First-principles data

crystal  symmetry  method  remark  energy of the lowest plasmon for the best-conducting or the mean polarisation [eV]
monoclinic intermetallic Sr2Pt2In  C2/c, #15  r²SCAN, for the best-conducting or the mean polarisation  above a zero of ε1 at 0.30 eV that is too damped to count  10.37
tetragonal yttrium nickel silicide YNi2Si2  I4/mmm, #139  r²SCAN+rVV10, for the best-conducting or the mean polarisation  above a zero of ε1 at 2.23 eV that is too damped to count  16.84
monoclinic Sc5SiSe5  C2/m, #12  r²SCAN, for the best-conducting or the mean polarisation  -  0.90
RhPd2Be3  P-3m1  r²SCAN, for the best-conducting or the mean polarisation  above a zero of ε1 at 1.29 eV that is too damped to count  16.12
cubic intermetallic Ca3Cu6Zn2  Im-3m, #229  r²SCAN, for the best-conducting or the mean polarisation  -  11.61
rhombohedral Hf4CO  R-3m, #166  r²SCAN+rVV10, for the best-conducting or the mean polarisation  above a zero of ε1 at 1.39 eV that is too damped to count  17.93
TmCuAl  P-62m  r²SCAN, for the best-conducting or the mean polarisation  above a zero of ε1 at 1.43 eV that is too damped to count  14.75
TbMgPd  P-62m  r²SCAN, for the best-conducting or the mean polarisation  above a zero of ε1 at 2.73 eV that is too damped to count  11.73
hexagonal intermetallic LaPdCd  P-62m, #189  r²SCAN, for the best-conducting or the mean polarisation  above a zero of ε1 at 2.36 eV that is too damped to count  10.43
cubic intermetallic Y12Co6Bi  Im-3, #204  r²SCAN, for the best-conducting or the mean polarisation  -  13.05
Nb5Rh  C2/m  r²SCAN, for the best-conducting or the mean polarisation  -  10.64
cubic zirconium zinc oxide Zr3Zn2O  P4_132, #213  r²SCAN, for the best-conducting or the mean polarisation  above a zero of ε1 at 0.81 eV that is too damped to count  15.01